Simulation summary

At the r2SCAN level, Y3As2P (space group P-3m1) shows a unscreened plasma energy of free electrons of 1.77 eV, a lowest plasmon of 10.88 eV, a sunlight absorbed by an opaque piece of 63 %, a daylight through a 10 nm film of 41 %, a width of hyperbolic range of 0.00 eV and a mean interband ε2 from 800 to 2500 nm of 6.0.